Computed values

1. surface reaction Al(C2H5)3(a) → Al(C2H5)2(a) + C2H5(a) on Al-terminated Al3Ti(110) with Cl preadsorbed at 10.0 atoms nm⁻², periodic surface cell of 1.4 square nanometres: optB88-vdW//rev-vdW-DF2 (remark: the same calculation in rev-vdW-DF2 missed its lab check on clean surfaces' barriers; the surface itself rearranges; the layer has a lower arrangement that the search missed; may include a further rebuilding of the surface; no saddle was found on the path) energy of the proposed path's top above the adsorbed reactant 0.64 eV
2. reaction Ru(cymene)(chd)* → Ru(cyclo[CH2CHCHCHCHCH])(cymene)* + H* on Ru(10-15) precovered with 11.8 H per nm², 1.69 nm² cell, chd: 1,3-cyclohexadiene, cymene: p-cymene: RPBE//rev-vdW-DF2 (remark: an adsorbate's ring lies on the surface, and has nearly left its metal; an adsorbed state may be short-lived; it may split as it lands; no saddle, as the path falls straight to the products; the reactant is unbound in this method, so this means little) energy of the proposed path's top above the adsorbed reactant 0.18 eV
3. SiH4* → SiH3* + H* on Rh(111) at an hfac precoverage of 1.3 nm⁻², 1.57 nm² cell, hfac: hexafluoroacetylacetonate: RPBE//rev-vdW-DF2 (remark: an adsorbed state may be short-lived; only a state on top of the layer, and a chemisorbed one may have been missed; it may split as it lands; no saddle, as the path falls straight to the products; further bonds break past the saddle; the top lies below the separated reactants or products) energy of the proposed path's top above the adsorbed reactant -0.04 eV
4. decomposition of surface-bound PtF6 to surface-bound PtF5 and F on Si-terminated PtSi(011) (b < a < c) bearing an Cl precoverage of 5.7 per nm², periodic surface cell of 1.58 square nanometres: rev-vdW-DF2 (remark: this method missed its lab check on clean surfaces' barriers; the surface itself rearranges; the layer rearranges into a higher form than its reference, and a lower one may exist; an adsorbed state may be short-lived; no saddle, as the path falls straight to the products; further bonds break past the saddle) energy of the proposed path's top above the adsorbed reactant 0.02 eV